SevenNet-l3i5 (machine-learned potential) run on In4GaAl3P8 (Cm), Sn substituting for Al (site 2 of 2), 1 in 6 finished: energy of substitution = 1.21 eV
r²SCAN run on cadmium zinc oxide CdZnO2 (I-42d), Ga_Zn, 1 in 8 finished: energy of substitution = -1.12 eV
r²SCAN run on intermetallic Na3Bi (P-3c1), Ge_Bi, 1 in 6 finished: length of lattice vector a = 9.340 Å, unit cell dimension c = 9.619 Å, mean dopant–neighbour distance over the 11 closest atoms = 3.307 Å, relative change in volume per atom = -1.690 %
GGA-PBEsol run on calcium niobium oxide CaNb2O6 (C2/m), (010) facet, 5.7 Å film finished: computed smallest valence-to-conduction band gap at the same k-point = 3.425 eV
GFN1-xTB (tight binding) run on Mo3S4Se4Ti (P3m1), Va_Se⁰ (site 1 of 4), 36-atom cell (remark: doubtful: it relaxed to a cell whose proportions differ from the given one's by over 8%) finished: density of states within about 0.4 eV of the Fermi energy = 0.308 states/eV per atom
HSE run on intermetallic Sc3RuGa2Al3 (P31m), H_i⁰, 27-atom cell finished: density of states within about 0.4 eV of the Fermi energy = 0.339 states/eV per atom
HSE run on PtPdAgB (R3m), (11-20) surface, 9.2 Å film finished: computed band-gap energy = 0.00 eV
EV93 run on HfLi2O6Te (R3), P_O (4-fold site), 1 in 24 finished: net spin magnetic moment per cell = 0.999 μ_B, largest on-site spin moment = 0.362 μ_B
MS1 run on Ga7InSe6Te2 (P1), Va_Se⁰ (site 5 of 6), 32-atom cell, from the pure elements (remark: doubtful: it includes the strain energy of another functional's geometry) finished: formation enthalpy = 3.03 eV
GGA-PBEsol run on AgZnTe2, (110) film, about 9 Å thick finished: computed band-gap energy = 0.00 eV
r²SCAN run on MoRuAl (I4mm), (110) surface, 8.3 Å film finished: workfunction = 4.63 eV
GGA-PBEsol run on intermetallic V3Co7 (C2/m) finished: length of lattice vector a = 12.69 Å, cell length b = 3.487 Å, unit cell dimension c = 4.922 Å